At the r2SCAN level, Sc4HfAl2 [R-3m] shows a Neel temperature of 109 K and a mean field temperature of 174 K.

According to r2SCAN, tetragonal ScV2Ga4 [I4/mmm, #139] (remark: The state that began with all its spins parallel has lost its moments, and lies 115 meV per spin above this order in r2SCAN, which is far less than parallel spins do in the model. So its spins don't follow the model, and none of these values can be relied on) has a Neel temperature of 981 K, a mean field temperature of 1340 K, a Curie Weiss temperature of -716 K, a magnon bandwidth of 740 meV, a fastest magnon speed of 180 km/s and a slowest magnon speed of 140 km/s.

At the r²SCAN+rVV10 level, tetragonal GdOBr [P4/nmm, #129] shows a Neel temperature of 1.9 K.

According to r2SCAN, CaFeO2I [C2/m] has a Neel temperature of 46 K, a mean field temperature of 557 K and a Curie Weiss temperature of -538 K.

At the r2SCAN level, Ba3MgRu2O9 [P63/mmc] (remark: With all its spins parallel, the crystal lies 276 meV per spin above this order in r2SCAN, which is far more than in the model. So its spins don't follow the model, and none of these values can be relied on) shows a Neel temperature of 124 K, a mean field temperature of 277 K, a Curie Weiss temperature of -376 K, a magnon bandwidth of 63 meV and a fastest magnon speed of 34 km/s.

At the r2SCAN level, hexagonal SnVSe2 [P-6m2, #187] shows a Neel temperature of 85 K and a slowest magnon speed of 35 km/s.

According to r2SCAN, tetragonal BaLaCuRuO6 [I-4, #82] has a Neel temperature of 45 K, a mean field temperature of 105 K and a magnon bandwidth of 80 meV.

At the r2SCAN level, orthorhombic Y5Fe2Te2 [Cmcm, #63] shows a Neel temperature of 321 K, a mean field temperature of 767 K, a Curie Weiss temperature of 617 K, a magnon bandwidth of 469 meV, a fastest magnon speed of 21 km/s and a slowest magnon speed of 16 km/s.

According to r2SCAN, tetragonal BiNiRhO6 [P42nm, #102] has a Neel temperature of 95 K, a mean field temperature of 170 K, a Curie Weiss temperature of 128 K, a magnon bandwidth of 107 meV and a fastest magnon speed of 5.1 km/s.

According to r2SCAN, hexagonal Ti3Co2Zn3 [P-62m, #189] has a Neel temperature of 179 K, a mean field temperature of 279 K, a magnon bandwidth of 278 meV, a fastest magnon speed of 65 km/s and a slowest magnon speed of 27 km/s.

According to r²SCAN+U+rVV10, Mn2VCl6 [C2/m] has a Neel temperature of 12 K.

According to r2SCAN, tetragonal CaLa3Bi2 [P-4m2, #115] has a Neel temperature of 134 K, a mean field temperature of 186 K, a Curie Weiss temperature of 125 K and a slowest magnon speed of 30 km/s.